Simulation summary

Calculations on CsHO (space group Pnma) with GW (G0W0 from r²SCAN) yield a calculated direct gap Eg^dir of 6.66 eV, a Z_VBM of 0.77, a spectral weight of the quasiparticle peak at the CBM of 0.87, a bandgap calculated with spin–orbit coupling (SOC) of 6.66 eV and a calculated direct band gap with SOC of 6.66 eV.
With r²SCAN, we obtain for Zn4P6N12S (space group I-43m) a calculated direct gap Eg^dir of 4.94 eV.